Computed values

When an O atom (bonded to 2 Ga and 1 Zn; 3.10 Å from the defect) at an O vacancy holding two H (charge 0; as two H on metals; the missing O was bonded to 2 Ga and 2 Zn; nearest metals Ga at 1.9 Å, Zn at 2.3 Å, Zn at 2.7 Å, Zn at 3.0 Å and Ga at 3.0 Å) in non-crystalline Ga-Zn oxide of metal composition Ga:Zn = 1:1 is calculated with r2SCAN (remark: not checked against measurements; a learned potential made the glass; with the core hole its sign may differ), the initial-state contribution to the O 1s binding energy shift from the average over O atoms in the defect-free film is 0.28 eV and the change in the atom's initial-state O 1s binding energy on introducing the defect is -0.12 eV. We ran r2SCAN on interstitial Pt in β-Si3N4 (total magnetic moment 1 μB for q = +1 and 0 μB for q = 0) (remark: such values missed their lab check) and found that its reorganization energy in charge state +1, from the optimized geometry of charge state 0 is 1.00 eV and its reorganization energy in charge state 0, from the optimized geometry of charge state +1 is 1.39 eV. We ran transition-state theory on r2SCAN+rVV10 on MoCl5 adsorbed on a full inhibitor layer of thiophene (bound by thiophene → C4H4S*; 2.7 per nm²) on W(110) (clean surface) (1.48 nm² supercell) (remark: not checked against measurements; the adsorbed precursor is ionized, so this holds only at about one per cell; with estimated vibrations) and found that its Arrhenius Ea for molecular desorption at 400 °C is 1.79 eV, its log₁₀ of the Arrhenius prefactor for desorption of the intact molecule, in s⁻¹, at 400 °C is 16.8, its log10 of the molecular desorption rate constant in s⁻¹ at 250 °C is -0.4, its log10 of the molecular desorption rate constant in s⁻¹ at 400 °C is 3.5 and its log10 of the molecular desorption rate constant in s⁻¹ at 550 °C is 5.9. When the gas-phase reaction SiH(NMe2)3 → Si(NMe2)3 + H is calculated with a collision-limit estimate on ωB97M(2)//PBE0-D3(BJ) (remark: not checked against measurements), the upper limit of log10 k∞ (k∞ in s⁻¹) at 200 °C is -26.4, the upper limit of log10 k∞ (k∞ in s⁻¹) at 300 °C is -18.8 and the upper limit of log10 k∞ (k∞ in s⁻¹) at 400 °C is -13.4. When held-flat layered hexagonal GaN with O on the anion sublattice (12.5% of sites) and compensating vacancies on the cation sublattice (4.17% of sites) (variable-cell relaxation to zero stress, Ga46N42O6 supercell) is calculated with r2SCAN (remark: not checked against measurements), the lattice parameter a is 3.306 angstrom and the c-axis length is 4.688 angstrom. When SrHg2In2 intermetallic (space group I4/mmm) (r2SCAN-relaxed structure) is calculated with r2SCAN + SOC + Boltzmann transport with a constant mean free path (remark: not checked against measurements), the Δρ⊥/ρ0 (orbital, averaged over three axes, Bλ = 100 T·nm) is 1.8 %, the Δρ⊥/ρ0 (orbital, averaged over three axes, Bλ = 1000 T·nm) is 55 %, the relative resistivity change from orbital motion in a longitudinal magnetic field, averaged over three axes at Bℓ = 100 T nm is 0.50 % and the relative resistivity change from orbital motion in a longitudinal magnetic field, averaged over three axes at Bℓ = 1000 T nm is 12 %. When the electron-attachment-induced fragmentation of vapor-phase SnFCl into SnF⁻ and neutral Cl is calculated with B2GP-PLYP-D3(BJ)//ωB97X-D3(BJ) (remark: not checked against measurements), the thermochemical threshold at 0 K is 2.97 eV. When scission of CH2NH2* into CH2NH* and H* on Si-terminated MnP-type RhSi(011) (cell axes ordered b < a < c) is calculated with rev-vdW-DF2 (remark: this method missed its lab check), the transition-state energy relative to the adsorbed reactant is 0.94 eV. When the reaction Ru(C6H6)(chd)* → Ru(cyclo[CCHCHCHCHCH])(chd)* + H* on Ru/Si-terminated CsCl-type RuSi(110) (chd: 1,3-cyclohexadiene) is calculated with optB88-vdW//rev-vdW-DF2 (remark: this method puts whole depositions too far uphill), the ΔrE for separately adsorbed species is -1.26 eV. We ran ωB97M-V//ωB97X-D3(BJ) on the gas-phase dissociation WOCl4(NCMe) → WOCl3(NCMe) + Cl (NCMe: acetonitrile) (remark: not checked against measurements) and found that its 0 K bond dissociation energy is 2.38 eV. We ran B2GP-PLYP-D3(BJ)//ωB97X-D3(BJ) on gaseous InMe3(OMe2) (name: (dimethyl ether)trimethylindium) (remark: not checked against measurements; the ion is at best metastable; a dipole-bound anion wouldn't show in this basis) and found that its adiabatic electron affinity (AEA) with the anion as a loose complex of fragments is -0.18 eV. We ran PBEsol (partly with r2SCAN force constants) + T-matrix and Boltzmann transport on Ti substituting for Hf in monoclinic HfO2 (uncharged defects at 1E20/cm3, mean over crystal directions) (remark: the same calculation in r2SCAN missed its lab check; the host's anharmonic force constants fit less well than usual) and found that its 300 K lattice thermal conductivity with phonon MFPs boundary-limited to 20 nm is 5.05 W m-1 K-1, its 300 K lattice thermal conductivity with phonon MFPs boundary-limited to 100 nm is 7.88 W m-1 K-1 and its 300 K lattice thermal conductivity with phonon MFPs boundary-limited to 1000 nm is 11.0 W m-1 K-1. When Y-doped layered hexagonal Zn0.67Mg0.33O with charge-compensating cation vacancies (Y on 4.17%, vacancies on 2.08% of cation sites), layers held flat (cell and ions relaxed to zero stress, single Zn29Mg16Y2O48 SQS cell) is calculated with PBEsol (remark: not checked against measurements), the total energy relative to the wurtzite structure is 30.5 meV per formula unit. We ran r2SCAN-D4//ωB97X-D3(BJ) on the gas-phase dissociative electron attachment e⁻ + Ge(NHMe)(NEtMe) → Ge(NEtMe) + NHMe⁻ (remark: not checked against measurements) and found that its thermochemical threshold at 0 K is 2.83 eV. When a free-standing (001) slab of monoclinic (P21/c) Hf0.5Zr0.5O2 with 6 cation layers (Hf/Zr in alternate layers, double-sided adsorption, 1 HF per side, cell area 27 Å²) is calculated with one-shot HSE06 on r2SCAN+rVV10 orbitals and geometries (remark: not checked against measurements), the surface energy σ (mean of both faces, relative to the crystal and free HF at 0 K) is 0.14 J m⁻², the ΔE vs. bulk m-phase (P21/c) and free HF at 0 K is 39.1 meV per cation, the polymorph energy of the bulk from which the slab was cut, measured from the monoclinic (P21/c) bulk is 0.1 meV per cation and the binding energy per adsorbed HF relative to the pristine film (negative for favorable binding) is -2.328 eV. When the As_2O≡Ga• defect near the interface of Al2O3 on cation-ended In0.5Ga0.5As(001) (0.5 Å into the In0.5Ga0.5As from interface 2, the lower cation-terminated (001) face of In0.5Ga0.5As against Al2O3, total charge 0, reaction: Ga• + H2O → Ga-OH + H) is calculated with LC-ωPBE (remark: one path at one site in one model; the released atom ends up bonded, not free; the products have a lower arrangement; not checked against measurements), the ETS − EFS is 0.51 eV. We ran optB88-vdW//rev-vdW-DF2 on the reaction SiH(CH3)3* → SiH(CH3)2* + CH3* on Co(0001) (remark: the same calculation in rev-vdW-DF2 missed its lab check; it probably has a faster way to split) and found that its transition-state energy relative to the adsorbed reactant is 1.47 eV and its transition-state energy referenced to the vapor-phase reactant is 0.96 eV. When the reaction SiHCl(g) + H* → SiH2Cl* (insertion in a surface bond) at a surface Si atom at a step's edge on vicinal 4H-SiC(000-1) surface with bilayer steps and H termination (2.62 nm² surface cell) is calculated with transition-state theory on HSE06-D3(BJ)//r2SCAN+rVV10 (remark: not checked against measurements), the log₁₀ of the rate of crossing the barrier from the gas, per free site, in s⁻¹, at p = 1 Torr and T = 1100 °C is 3.8, the log₁₀ of the rate of crossing the barrier from the gas, per free site, in s⁻¹, at p = 1 Torr and T = 1350 °C is 3.6, the log₁₀ of the rate of crossing the barrier from the gas, per free site, in s⁻¹, at p = 1 Torr and T = 1600 °C is 3.4, the log10 of the rate constant in s⁻¹ from the adsorbed state at 1100 °C is 10.6, the log10 of the rate constant in s⁻¹ from the adsorbed state at 1350 °C is 10.9 and the log10 of the rate constant in s⁻¹ from the adsorbed state at 1600 °C is 11.1. We ran rev-vdW-DF2 on the reaction Ta(CO)* → Ta* + CO* on N-terminated ε-TaN(10-11) (remark: this method puts whole depositions too far uphill) and found that its ΔrE for separately adsorbed species is 1.10 eV. When crystalline GaAs (F-43m) containing 6.25 Si_Ga impurities per hundred Ga sites (1.4×10²¹ cm⁻³) (periodic neutral impurities, r2SCAN lattice of the undoped host, spin-orbit coupling neglected) is calculated with LAK on r2SCAN geometries (remark: the same calculation in HSE06 missed its lab check), the calculated ΔEg (undoped host, same electron density, jellium background) is -0.011 eV. When Na on Al's site in wurtzite AlN (space group P63mc) (charge -2, no free-carrier scattering, averaged over directions) is calculated with r2SCAN + T-matrix and Boltzmann transport (remark: this method missed its lab check on dopants that give free carriers; the defect's scattering is probably a little low), the lattice thermal conductivity κL (300 K, 1e17 defects/cm³) is 344 W m-1 K-1, the kL (300 K, defect conc. 1e18 cm⁻³) is 339 W m-1 K-1, the κL at 300 K with 1 × 10¹⁹ defects/cm³ is 299 W m-1 K-1, the phononic thermal conductivity at 300 K with 1 × 10²⁰ defects per cubic centimeter is 177 W m-1 K-1 and the 300 K lattice thermal conductivity at a defect density of 1E21 cm-3 is 67.0 W m-1 K-1. When a C atom (bonded to 3 H and C; one of 4 alike) of gaseous tetraethoxohafnium (Hf(OEt)4) (molecule in vacuo) is calculated with r2SCAN on r2SCAN+rVV10 geometries, the net Bader charge of the carbon atom in the ground state is 0.03 e, the C Bader charge (core-hole state, incl. hole charge) is -1.13 e and the highest minus lowest initial-state C 1s core-level shift (CLS) among like atoms is 0.08 eV. When the reaction BuSH → C4H9S* + H* (by C-H scission; BuSH = butanethiol) on Ru(10-10) (clean surface) (10 Pa gas pressure, 0.92 nm² cell) is calculated with transition-state theory on optB88-vdW//r2SCAN+rVV10 (remark: r2SCAN+rVV10 missed its lab check on sticking probabilities; assumes that the H is carried off; its electronic state is in doubt; r2SCAN+rVV10's magnetism here may be an artefact; with estimated vibrations), the log₁₀ of the net reaction rate per surface site (s⁻¹) at 150 °C, side reactions ignored is 4.4, the log₁₀ of the net reaction rate per surface site (s⁻¹) at 250 °C, side reactions ignored is 4.4, the log₁₀ of the net reaction rate per surface site (s⁻¹) at 350 °C, side reactions ignored is 4.3 and the log₁₀ of the net reaction rate per surface site (s⁻¹) at 450 °C, side reactions ignored is 4.3. When the decomposition of chemisorbed or physisorbed HfCl4 to surface-bound HfCl3 and Cl on Hf/N-terminated HfN(100) is calculated with RPBE//rev-vdW-DF2 (remark: this method puts whole depositions too far uphill; the program warned about an electronic state), the ΔrE for separately adsorbed species is 0.53 eV.